Calculated properties

clean Si(100)-p(2×2) surface with asymmetric dimers, surface Si atom (bonded to 3 Si, and to F of the adsorbate; 0.3 Å below the adsorbate-free surface's top heavy atom; one of 3 alike) beside reacted SF4 (split into FS (on Si) and 3 × F (on Si)), θ = 0.85 nm⁻² | PBEsol ΔSCF on r2SCAN+rVV10 geometries (remark: its lab check passed, but had no case like this; other products may be lower) | core-level Si 2p3/2 binding energy (from the vacuum level of the adsorbate-free surface, calibrated to one measured line): 105.25 eV | core-level Si 2p3/2 binding-energy shift (relative to the substrate's own line): 0.91 eV